First-principles data

ZrSn2PtS8 [P3m1], +1% uniaxial strain along [1-100] by rev-vdW-DF2 → hole mass (harmonic mean over directions) 1.636 m_e, energy relative to the unstrained cell 0.809 meV/atom, uniaxial stress, positive in tension 1.253 GPa